First-principles data

1T-VTe₂, [1-100]–[11-20] shear strain: +4.5% by rVV10 → density of states within about 0.2 eV of the Fermi energy 0.731 states/eV per atom, ⟨vF⟩ 2.256 10⁵ m/s, degree of spin polarisation around EF 67.81 %, maximum site-projected spin moment 1.368 μB, energy relative to the unstrained structure 1.227 meV atom⁻¹, τ_shear 0.547 GPa